Task: estimate the r²SCAN result for Fe₄BAs₂ in No. 140.
Answer: B0 122 GPa

Q: What does HSE give for ordered Mg₀.₇₅Zn₁.₂₅PtO₄ in No. 10?
A: The theoretical VBM–CBM gap is 2.69 eV.

Task: estimate the r²SCAN+rVV10 result for ordered Ge₀.₅Si₁.₅HBr in No. 6.
Answer: net magnetic moment μ 0.00 μB per atom

Task: estimate the r²SCAN result for Rb₂PbO₃ in No. 62.
Answer: density 5.78 g cm⁻³, ΔE vs. competing phases -44 meV/atom and cohesive energy of the solid 3.47 eV atom⁻¹
When it is measured, the density is 5.84 g/cm³ (single crystal, X-ray density, X-ray diffraction).